Computed values

Calculations on a film of V₃Sn (100) on NaH (100) with r²SCAN+rVV10 (remark: this method failed a lab check: work of separation) yield an interfacial work of separation of 1.19 J m-2.

With r²SCAN+rVV10, we obtain for a film of InGaAs₂ (112) [zincblende (110)] on RbDyO₂ (0001) an interfacial work of separation of 0.261 J m-2, a shortest interatomic distance across the interface of 3.58 Å and an interfacial dipole of 2.57 eV.

Calculations on a film of YSF (101̄0) on SiGe (110) with r²SCAN+rVV10 yield an interfacial work of separation of 0.988 J m-2, a shortest interatomic distance across the interface of 2.18 Å and an interfacial dipole of -0.309 eV.

Calculations on a film of Nb₄AlC₃ (0001) on MgSiN₂ (010) with r²SCAN+rVV10 (remark: this method failed a lab check: work of separation) yield an interfacial work of separation of 2.73 J m-2.

With r²SCAN+rVV10, we obtain for F-43m GaAs(100) on F-43m BeSe(100) an interfacial work of separation of 0.684 J m-2, a shortest interatomic distance across the interface of 2.16 Å and an interfacial dipole of -0.539 eV.

Calculations on a film of RuAs₂ (010) on K₃AuO (110) with r²SCAN+rVV10 yield an interfacial work of separation of 0.519 J m-2, a shortest interatomic distance across the interface of 3.34 Å and an interfacial dipole of 3.06 eV.

With r²SCAN+rVV10, we obtain for P4/nmm LaOCl(001) on P4/nmm ThOSe(001) an interfacial work of separation of 0.805 J m-2, a shortest interatomic distance across the interface of 3.14 Å and an interfacial dipole of -0.371 eV.

With r²SCAN+rVV10, we obtain for a film of NaBr (110) on RbO (001) an interfacial work of separation of 0.206 J m-2, a shortest interatomic distance across the interface of 3.66 Å and an interfacial dipole of 0.702 eV.

With r²SCAN+rVV10, we obtain for a film of SrMg₂N₂ (101̄1) on YN (100) an interfacial work of separation of 1.41 J m-2, a shortest interatomic distance across the interface of 2.14 Å and an interfacial dipole of -0.753 eV.

Calculations on a film of MgO (100) on OsSb₂ (101) with r²SCAN+rVV10 yield an interfacial work of separation of 0.741 J m-2, a shortest interatomic distance across the interface of 2.36 Å and an interfacial dipole of -1.81 eV.

Calculations on a film of YOF (0001) on Ca₄P₂O (001) with r²SCAN+rVV10 yield an interfacial work of separation of 0.512 J m-2, a shortest interatomic distance across the interface of 2.29 Å and an interfacial dipole of -0.345 eV.

With r²SCAN+rVV10, we obtain for P63/mmc Zr(0001) on Pnma PtGe(101) an interfacial work of separation of 4.05 J m-2, a shortest interatomic distance across the interface of 2.59 Å and an interfacial contact potential of -0.574 eV.

With r²SCAN+rVV10, we obtain for a film of YNi₂ (110) on BeS (110) (remark: this method failed a lab check: work of separation) an interfacial work of separation of 1.80 J m-2.

With r²SCAN+rVV10, we obtain for a film of IrO₂ (110) on CaO₂ (001) (remark: this method failed a lab check: work of separation) an interfacial work of separation of 0.771 J m-2.

With r²SCAN+rVV10, we obtain for a film of GaSb (110) on CaCN₂ (011̄2) an interfacial work of separation of 0.360 J m-2, a shortest interatomic distance across the interface of 2.07 Å and an interfacial dipole of 0.656 eV.

With r²SCAN+rVV10, we obtain for a film of Ag₄SiO₄ (101) on Ba₂Bi₂O₅ (101̄) an interfacial work of separation of 1.22 J m-2, a shortest interatomic distance across the interface of 2.10 Å and an interfacial dipole of 1.56 eV.

Calculations on a film of Pt₂Ge (101̄0) on TiSi (001) with r²SCAN+rVV10 yield an interfacial work of separation of 3.98 J m-2, a shortest interatomic distance across the interface of 2.26 Å and an interfacial contact potential of 1.14 eV.

With r²SCAN+rVV10, we obtain for Fm-3m SrO(100) on Pnma ScAlO3(001) an interfacial work of separation of 1.04 J m-2, a shortest interatomic distance across the interface of 2.03 Å and an interfacial dipole of -2.36 eV.

Calculations on P4/nmm CuMnAs(100) on Pnma TiSi(001) with r²SCAN+rVV10 yield an interfacial work of separation of 2.44 J m-2, a shortest interatomic distance across the interface of 2.31 Å and an interfacial contact potential of 0.352 eV.

With r²SCAN+rVV10, we obtain for P4/nmm BiOI(001) on Pmn21 Te2SO7(010) an interfacial work of separation of 0.118 J m-2, a shortest interatomic distance across the interface of 3.23 Å and an interfacial dipole of 0.0869 eV.

Calculations on I-42d ZnGeP2(110) on I-42d CuGaS2(110) with r²SCAN+rVV10 yield an interfacial work of separation of 1.71 J m-2, a shortest interatomic distance across the interface of 2.22 Å and an interfacial dipole of -0.0209 eV.

Calculations on Fm-3m TaC(100) on Fm-3m VH2(110) with r²SCAN+rVV10 yield an interfacial work of separation of 2.35 J m-2, a shortest interatomic distance across the interface of 2.03 Å and an interfacial contact potential of -0.256 eV.

With r²SCAN+rVV10, we obtain for a film of rhombohedral LaAlO₃ (0001) on hexagonal GaN (101̄0), lattice match 2 an interfacial work of separation of 1.65 J m-2, a shortest interatomic distance across the interface of 1.88 Å and an interfacial dipole of -1.38 eV.

Calculations on a film of MgS (100) on InF₃ (101̄1), lattice match 2 with r²SCAN+rVV10 yield an interfacial work of separation of 1.01 J m-2, a shortest interatomic distance across the interface of 1.91 Å and an interfacial dipole of -3.09 eV.